Calculated properties

formula	system	functional	remark	C_Q(¹⁷O) [MHz]
low-density amorphous structure of InGaZnO4 at 4.75 grams per cubic centimetre	O atom (bonded to 3 In; 3.05 Å from the defect) at an O vacancy (charge +2; the missing O was bonded to 3 In; nearest metals In at 2.2 Å, In at 2.3 Å, In at 2.6 Å, Ga at 3.3 Å and Zn at 3.7 Å)	LAK on r2SCAN geometries	such values missed their lab check; a learned potential made the glass; includes a lasting rearrangement of the glass	5.07